Calculated properties

1. hydroxylated m-ZrO<sub>2</sub>(-111) slab with 4.5 bridge-bonded OH per nm² of surface, surface Zr atom (bonded to 8 O; 1.9 Å below the adsorbate-free surface's top heavy atom) beside intact adsorbed BCl3, θ = 0.75 nm⁻²: r2SCAN ΔSCF on r2SCAN+rVV10 geometries (remark: its lab check passed, but had no case like this; a bond of the surface opens; less sure for a transition metal in a compound) Zr 3d5/2 relative binding energy (substrate line set to zero) 0.21 eV, Zr 3d5/2 CLS in the initial-state approximation, relative to the substrate peak 0.16 eV, final-state component of the Zr 3d5/2 CLS (referenced to the substrate line) 0.05 eV
2. OH/H<sub>2</sub>O-terminated AlN(0001) (3:1, one adsorbate on each top Al atom), Zr atom (bonded to 4 Cl, and to 3 O of the surface) of intact adsorbed ZrCl4, θ = 1.00 nm⁻²: r2SCAN ΔSCF on r2SCAN+rVV10 geometries (remark: not checked against measurements; the slab has an unscreened polarization field; the surface is metastable, as it has a lower form; partly dissociated, with a bond stretched by over 18%; a bond of the surface opens; less sure for a transition metal in a compound) Zr 3d5/2 XPS peak shift in binding energy, referenced to Zr with 4 bonded Cl neighbours in ZrCl<sub>4</sub> vapour -2.18 eV, Zr 3d5/2 CLS in the initial-state approximation, relative to Zr bonded to 4 Cl in an isolated ZrCl<sub>4</sub> molecule -1.05 eV, screening contribution to the Zr 3d5/2 binding energy shift with respect to Zr bound to 4 Cl atoms in gaseous ZrCl<sub>4</sub> -1.13 eV